First-principles data

* BiNiMgLa2 in P4/mmm: r2SCAN+rVV10 size of the Mg NMR quadrupolar coupling CQ 26.1 MHz, highest-frequency Mg NQR line 7.82 MHz, Vzz(Ni) -16.4 ×10²¹ V/m², nickel electric field gradient (EFG) asymmetry parameter 0.00, size of the Ni NMR quadrupolar coupling CQ 64.4 MHz, highest-frequency Ni NQR line 32.2 MHz
* YScPd4Sn2 in R-3m, 119Sn Mössbauer spectrum: r²SCAN Sn isomer shift δ (vs. CaSnO3 or SnO2) 1.50 mm/s, quadrupole splitting (QS) at the Sn site -0.43 mm/s, Vzz(Sn) 5.22 ×10²¹ V/m², tin electric field gradient (EFG) asymmetry parameter 0.00
* Zn2Nb3N in P4132: r²SCAN shortest Nb–N bond length 2.18 Å, nearest-neighbour Zn–Zn distance 2.58 Å
* YCs3Sb2 in Ibam: r2SCAN+rVV10 barycentre of the filled part of the Sb 5p band referenced to the valence band edge Ev -0.95 eV